Crystal	Space group	System	expt.	Theory	Remark	Result
Ga₄AlPSb₄	Imm2	-	-	DFT (r2SCAN)	-	unit-cell parameter a 4.248 angstrom; lattice parameter b 4.255 angstrom; c lattice constant 29.91 angstrom; D_calc 5.062 g/cm^3; avg. NN distance r_NN 2.582 angstrom; separation of the closest pair of atoms 2.457 angstrom
ScTiNi2Pd4	P-4m2	-	-	MACE-MPA-0 (machine-learned potential)	-	atomic volume 14.6 A^3/atom
NbWSi₃C₅	P3m1	-	-	DFT (r2SCAN)	-	N(E) within ~0.4 eV of E_F 0.281 states/eV per atom
CaScNi₂Al₄ (010) surface	Amm2	6.0 Å film	-	HISS	-	N(E) within ~0.2 eV of E_F 0.561 states/eV per atom
Hf₃Rh₂In₃	P6̄2m	point defect Pt_Rh, 1 in 6	-	DFT (r2SCAN)	-	unit-cell parameter a 7.412 angstrom; c lattice constant 3.309 angstrom; average distance from the dopant site to its 11 nearest neighbors 2.924 angstrom; per-atom volume change ΔV/V_0 0.568 %
Sn₃Ge₇Si₂	Cm	point defect Al_Ge (site 3 of 7), 1 in 21	-	HSE12	-	N(E) within ~0.4 eV of E_F 0.105 states/eV per atom
Ba6PdAg5	Cmmm	-	-	N12	-	N(E) within ~0.4 eV of E_F 0.795 states/eV per atom
PbSn₂Te₃	Immm	neutral point defect Vac_Pb, 30-atom cell, from the pure elements	-	AM05	doubtful: it includes the strain energy of another functional's geometry	formation enthalpy 0.85 eV
4H-ZnS	-	point defect Be_Zn (site 1 of 2), 1 in 16	undoped ZnS (4H, P63mc): band gap 3.85 eV	DD-RSH-CAM	-	computed largest energy gap near the Fermi level 4.159 eV; computed gap between the highest occupied and lowest unoccupied levels 4.159 eV
Au₇ZnIn₂Sb₂	Fmmm	point defect Cu_Au (6-fold site), 1 in 14	-	DFT (r2SCAN)	-	unit-cell parameter a 5.619 angstrom; lattice parameter b 5.618 angstrom; c lattice constant 32.93 angstrom; average distance from the dopant site to its 6 nearest neighbors 2.729 angstrom; per-atom volume change ΔV/V_0 -1.319 %
RuNiCuAl₂ (100) surface	I4mm	7.4 Å film	-	hybrid DFT (HSE06)	-	work function Φ 3.95 eV
Ba₂DySbS₆	Fm3̄m	-	-	MACE-MPA-0 (machine-learned potential)	-	atomic volume 26.8 A^3/atom
Pb2HfRuO6	I4/m	(100) surface, 5.6 Å film	-	MACE-MPA-0 (machine-learned potential)	-	γ_surf 0.72 J/m2
BaPdTe	-	(110)-oriented film, about 11 Å thick (on the ordered crystal's own axes), with Ca for the outermost Ba	-	hybrid DFT (HSE06)	-	ionization potential 4.38 eV
MgRh₃Zn₂O₈	R3̄m	neutral point defect Mg_Rh, 28-atom cell, from the pure elements	-	hybrid DFT (HSE06)	doubtful: it includes the strain energy of another functional's geometry	formation enthalpy -2.31 eV
Nb₄VC₅ (110) surface	C2/m	8.8 Å film	-	DFT (r2SCAN)	-	work function Φ 3.50 eV
chalcopyrite MgSiP₂	-	point defect S_P, 1 in 20	-	vdW-DF2	doubtful: it includes the strain energy of another functional's geometry	ΔE_sub 0.52 eV
Mg₂Si	P6̄2m	point defect As_Si (site 2 of 2), 1 in 18	-	DFT-PBEsol	doubtful	ΔE_sub -1.30 eV
La₂Pt₃PdSn₂ (112̄0) surface	P3m1	9.2 Å film	-	DFT-PBEsol	-	work function Φ 3.75 eV
MnFe₃Co	I4mm	-	-	PBEsol+DMFT	-	largest screened d-shell local moment in the paramagnetic phase 2.002 μ_B; instantaneous d-shell moment (maximum over sites) 2.606 μ_B
Mg₂Cd₃Se₂Te₃	Cm	-	-	r²SCAN+SOC	-	harmonic mean of the directional hole effective masses 0.311 m_0
AgFeF₄	Cmcm	-	-	DFT-PBEsol	not the ground state	max. atomic spin moment m_s 3.994 μ_B
BaAu4Bi	F-43m	-	-	rev-vdW-DF2	doubtful	N(E) within ~0.4 eV of E_F 0.337 states/eV per atom
GaAl₃P₃Bi	R3m	-	-	DFT (r2SCAN)	-	C44 39.20 GPa; ν_VRH 0.254; longitudinal wave velocity of the polycrystalline aggregate 5.688 km s⁻¹; polycrystalline transverse sound velocity 3.266 km s⁻¹; θ_D from elastic constants 380.0 K